Computed values

| compound | symmetry | method | result | measured |
|---|---|---|---|---|
| Sc5Ru6Sb | Immm | r2SCAN meta-GGA | electrons per atom (filled shells, Sc 3d) 1.8; band centre from the Fermi level (filled shells, Sc 3d) -1.90 eV; electrons per atom (filled shells, Ru 4d) 7.6; band centre from the Fermi level (filled shells, Ru 4d) -1.77 eV; electrons per atom (filled shells, Sb 5s) 1.4; band centre from the Fermi level (filled shells, Sb 5s) -10.66 eV | - |
| orthorhombic YU$_{3}$P$_{4}$ | Cmmm | r2SCAN meta-GGA | formation energy -1.47 eV/atom | - |
| Zr6IrSb2 | P-62m | r2SCAN meta-GGA | elastic constant (C11) 214 GPa; elastic constant (C12) 93.2 GPa; elastic constant (C13) 82.7 GPa; elastic constant (C33) 192 GPa; elastic constant (C44) 80.9 GPa | - |
| monoclinic C$_{6}$H$_{3}$Cl$_{2}$OTl | P2$_{1}$/c | r2SCAN+rVV10 | elastic constant (C11) 17.6 GPa; elastic constant (C12) 8.9 GPa; elastic constant (C13) 10.2 GPa; elastic constant (C22) 31.7 GPa; elastic constant (C23) 13.5 GPa; elastic constant (C33) 16.4 GPa | - |
| CuCrZrS4 | P2/m | r2SCAN shifted to the HSE06 gap | refractive index at long wavelengths 3.59; electronic permittivity 12.9; refractive index at 589 nm 3.95; birefringence at long wavelengths 0.773; birefringence at 589 nm 1.008; onset of direct absorption at 1 per μm 0.77 eV | - |
| triclinic C$_{16}$H$_{12}$N$_{2}$S$_{3}$ | P$\bar{1}$ | r2SCAN+rVV10 | mean Bader basin volume (C) 10.3 Å³; mean Bader basin volume (H) 6.7 Å³; mean Bader basin volume (N) 16.3 Å³; mean Bader basin volume (S) 25.2 Å³ | - |
| triclinic TeO$_{2}$ (tellurium(IV) oxide) | P$\bar{1}$ | r2SCAN meta-GGA | formation energy -1.03 eV/atom | TeO2 (P41212): formation enthalpy -77.1 kcal/mol (298 K) |
| monoclinic Sc$_{6}$Cu$_{2}$O | P2$_{1}$/c | r2SCAN meta-GGA | elastic constant (C11) 161 GPa; elastic constant (C12) 57.0 GPa; elastic constant (C13) 66.8 GPa; elastic constant (C22) 154 GPa; elastic constant (C23) 36.7 GPa; elastic constant (C33) 154 GPa | - |
| monoclinic NaSr$_{2}$TeO$_{6}$ | P2$_{1}$/c | r2SCAN meta-GGA | magnetic moment 0.10 μB/atom | - |
| Pd2Pt3Al2 | C2/m | r2SCAN meta-GGA | elastic constant (C44) 60.3 GPa; elastic constant (C55) 14.7 GPa; elastic constant (C66) 83.4 GPa; elastic constant (C15) 6.2 GPa; elastic constant (C25) 21.0 GPa; elastic constant (C35) 45.1 GPa | - |
| La2CoCuGe4 | Amm2 | r2SCAN meta-GGA | plasma frequency 2.42 eV; rms Fermi velocity 3.22 ×10⁵ m/s; resistivity times mean free path 29.6 ×10⁻¹⁶ Ω m²; lowest plasma frequency 1.78 eV; highest plasma frequency 2.90 eV; resistivity times mean free path along best axis 22.8 ×10⁻¹⁶ Ω m² | - |
| rhombohedral PbMn$_{2}$SnO$_{6}$ | R3 | HSE06 hybrid DFT | calculated least direct gap 1.72 eV; calculated band gap with spin-orbit coupling 1.56 eV | - |